Task: estimate the r2SCAN meta-GGA result for AlW2 (space group No. 164).
Answer: dip position in the reflection spectrum 740 nm and dip reflectivity R_dip 40 %

Task: estimate the r2SCAN+rVV10 result for YScSb (space group I4/mmm).
Answer: dip position in the reflection spectrum 580 nm and dip reflectivity R_dip 31 %

Task: estimate the r2SCAN meta-GGA result for AlPt2ScBa (space group No. 119).
Answer: dip position in the reflection spectrum 460 nm and dip reflectivity R_dip 35 %

Task: estimate the r2SCAN meta-GGA result for BaMg6Cd2 (space group P4/mmm).
Answer: dip position in the reflection spectrum 580 nm and dip reflectivity R_dip 71 %

Task: estimate the r2SCAN meta-GGA result for LaMgZn2Ga2 (space group P-3m1).
Answer: dip position in the reflection spectrum 670 nm and dip reflectivity R_dip 56 %

Q: What does r2SCAN meta-GGA give for Al2Ir3Ti (space group No. 123)?
A: The dip position in the reflection spectrum is 400 nm and the dip reflectivity R_dip is 44 %.

Q: What does r2SCAN meta-GGA give for ZnNi2Ge (space group No. 123)?
A: The dip position in the reflection spectrum is 400 nm and the dip reflectivity R_dip is 29 %.

Task: estimate the r2SCAN meta-GGA result for Ni3Mg5 (space group No. 15).
Answer: dip position in the reflection spectrum 540 nm and dip reflectivity R_dip 54 %

Q: What does r2SCAN meta-GGA give for Ag2AuSnS4 (space group I-42m)?
A: The dip position in the reflection spectrum is 480 nm and the dip reflectivity R_dip is 16 %.

Q: What does r2SCAN meta-GGA give for IrBa (space group No. 194)?
A: The dip position in the reflection spectrum is 530 nm and the dip reflectivity R_dip is 43 %.

Q: What does r2SCAN meta-GGA give for BiPd5Te (space group No. 123)?
A: The dip position in the reflection spectrum is 420 nm and the dip reflectivity R_dip is 40 %.

Task: estimate the r2SCAN meta-GGA result for B2 CdCa.
Answer: dip position in the reflection spectrum 640 nm and dip reflectivity R_dip 33 %